Computed values

Within PET-MAD-S 1.6 (machine-learned potential), AgCd2GaTe4 (Pm) is found to have an incompressibility of 39 GPa.

Hf4O (Fdd2) was studied in DFT-HSE06 (remark: doubtful: it includes the strain energy of another functional's geometry), where its formation enthalpy equals -1.1 eV/atom.

monoclinic strontium platinum iodide Sr₂PtI (P2₁/m) was studied in DFT-r2SCAN, where its density of states within about 0.2 eV of the Fermi energy equals 0.400 states/eV per atom.

tetragonal intermetallic MoMn₂Al (P4/mmm) was studied in PET-OMat-S (machine-learned potential) (remark: without LO-TO splitting), where its highest Γ-point phonon frequency equals 350 cm⁻¹.

tetragonal magnesium nickel nitride MgNiN (P4/mmm) was studied in DFT-HSE06 (remark: doubtful), where its net spin moment equals 0.3 μ_B/atom.

Within DFT-r2SCAN, a (11-20) slab of rhombohedral CdHg₃Se₂Te₂ (R3m) (4.5 Å film) is found to have an average nearest-neighbor distance ⟨d_NN⟩ of 2.655 Å, a film thickness measured between the outermost atomic centers of 3.019 Å and a separation of the closest pair of atoms of 2.580 Å.

Within optPBE-vdW, an Ag_Cu center in tetragonal strontium copper oxide SrCu₂O₂ (I4₁/amd) (1 in 12) (remark: doubtful: it includes the strain energy of another functional's geometry) is found to have a substitution energy of 0.6 eV.

Sb substituting for Sn (site 4 of 5) in Sn7Ge2Si7 (P2) (1 in 14) was studied in DFT-PBEsol, where its substitution energy equals 0.6 eV.

Within DFT-PBEsol, a (0 1 0) slab of monoclinic intermetallic WIrRh (P2₁/m) (4.3 Å film) is found to have a surface energy per unit area of 2.7 J m-2.

Within MS-PBEl, Pb substituting for Sn (5-fold site) in Sr2Rh4Sn3Sb (C222) (1 in 9) is found to have a density of states within about 0.4 eV of the Fermi energy of 0.545 states/eV per atom.

The (11-20) surface of K4HgP2 (R-3m) (14.0 Å film) was studied in DFT-PBEsol, where its ionization potential (IP) equals 2.8 eV.

Within DFT-r2SCAN, the (001) surface of VCr3 (Cmcm) (6.0 Å film) is found to have a workfunction of 4.9 eV.

A (0 1 0) slab of orthorhombic Sc₂HfNiCu₂Al₃ (Amm2) (17.9 Å film) was studied in DFT-r2SCAN, where its average nearest-neighbor distance ⟨d_NN⟩ equals 2.571 Å, its film thickness measured between the outermost atomic centers equals 16.71 Å and its separation of the closest pair of atoms equals 2.437 Å.

Within DFT-PBEsol, a (10-10) slab of trigonal intermetallic Fe₆Co₅Ni (P-3m1) (10.3 Å film) is found to have a net spin moment of 2.2 μ_B/atom.

Within SOGGA, a neutral Sb-on-Te antisite (4-fold site) in a sheet of Sb2Te5 (35-atom cell) is found to have a max. atomic spin moment m_s of 0.068 μB.

Within HSE12, stannite-type Cu₂HgGeS₄ is found to have a median photon energy hν for optical transitions of 5.686 eV.

A (1 0 0) slab of tetragonal intermetallic Ti₂Bi (I4/mmm) (6.1 Å film) was studied in DFT (LDA), where its workfunction equals 4.2 eV.

Within optB88-vdW, a Ge_Al center in rhombohedral scandium indium aluminum nitride ScIn₂AlN₄ (R3m) (1 in 4) (remark: doubtful: it includes the strain energy of another functional's geometry) is found to have a substitution energy of 3.9 eV.

A (1 0 1) slab of D1a MoNi₄ (6.0 Å film) was studied in BEEF-vdW, where its density of states within about 0.2 eV of the Fermi energy equals 1.307 states/eV per atom.

Within SevenNet-l3i5 (machine-learned potential), La2ScZn (P4mm) is found to have a Hill shear modulus of 13.05 GPa, a polycrystalline Young's modulus (Hill) of 35.07 GPa, an elastic constant C11 of 52.59 GPa, an elastic constant C12 of 25.26 GPa, an elastic constant C13 of 30.41 GPa and an elastic constant C33 of 61.88 GPa.

A Ta_Ca center in davemaoite (calcium metasilicate) (Pm-3m) (1 in 8) was studied in DFT-PBEsol (remark: doubtful: the cell's symmetry or starting geometry may have kept it from a lower structure), where its substitution energy equals 9.7 eV.

Within PET-OMAD-S (machine-learned potential), a (0 0 1) slab of monoclinic ruthenium silicide Ru₂Si (C2/m) (16.2 Å film) is found to have a surface energy per unit area of 2.5 J m-2.

Within r2SCAN+rVV10, a (1 1 0) slab of orthorhombic titanium nickel silicide Ti₂Ni₃Si₄ (Cmce) (4.7 Å film) is found to have a density of states within about 0.2 eV of the Fermi energy of 0.704 states/eV per atom.

A (1 1 0) slab of tetragonal lanthanum uranium arsenide LaUAs₂ (P4/mmm) (8.8 Å film) was studied in PBEsol+D3(BJ), where its workfunction equals 3.4 eV.